Simulation summary

## HfSc2Ba3O9 (No. 164), +0.5% biaxial strain in the (0001) plane
SevenNet-0 (machine-learned potential) results
ΔE vs. the undeformed cell: 0.471 meV atom⁻¹
average in-plane stress (tensile positive): 1.008 GPa

## ordered Si0.5Ge0.5S2 (No. 82), -1% biaxial strain in the (100) plane
PBEsol results
ΔE vs. the undeformed cell: 1.340 meV atom⁻¹
average in-plane stress (tensile positive): -0.699 GPa

## Y6ScInN8 (C2/m), +2% biaxial strain in the (001) plane, other dimensions held
SevenNet-0 (machine-learned potential) results
ΔE vs. the undeformed cell: 12.98 meV atom⁻¹
average in-plane stress (tensile positive): 7.074 GPa

## Ga4AgPd3Ca2 (No. 115), -0.5% biaxial strain in the (001) plane
PBEsol results
remark: doubtful
ΔE vs. the undeformed cell: 0.199 meV atom⁻¹

## Al3Ga4SbAs6 (No. 160), +2.25% shear strain between [11-20] and [0001]
PBEsol results
ΔE vs. the undeformed cell: 1.261 meV atom⁻¹
shear stress σ_s: 0.764 GPa

## TiSiGe (Fdd2), +3% uniaxial strain along [100], other dimensions held
LDA results
remark: doubtful
ΔE vs. the undeformed cell: 10.36 meV atom⁻¹

## hexagonal zinc telluride (No. 186), -3% biaxial strain in the (11-20) plane
Stillinger-Weber (force field) results
ΔE vs. the undeformed cell: 13.84 meV atom⁻¹
average in-plane stress (tensile positive): -2.740 GPa

## Cd2Al2SiGeO8F2 (C2), -2.4% uniaxial strain along [010], other dimensions held
r2SCAN results
ΔE vs. the undeformed cell: 6.514 meV atom⁻¹
uniaxial stress (tension positive): -8.114 GPa

## Ag2BaGeS3Se (No. 4), -3% biaxial strain in the (100) plane
PET-OMat-S (machine-learned potential) results
ΔE vs. the undeformed cell: 7.896 meV atom⁻¹
average in-plane stress (tensile positive): -1.663 GPa

## α-mercury sulfide, -1.5% biaxial strain in the (11-20) plane
r2SCAN+D3(BJ) results
ΔE vs. the undeformed cell: 1.941 meV atom⁻¹
average in-plane stress (tensile positive): -0.836 GPa

## Y2Zn17 (R-3m), +2.4% biaxial strain in the (0001) plane
MACE-MPA-0 (machine-learned potential) results
ΔE vs. the undeformed cell: 8.677 meV atom⁻¹
average in-plane stress (tensile positive): 3.423 GPa

## stannite HgCu2GeS4 (No. 121), -2% biaxial strain in the (110) plane
r2SCAN results
ΔE vs. the undeformed cell: 6.836 meV atom⁻¹
average in-plane stress (tensile positive): -2.789 GPa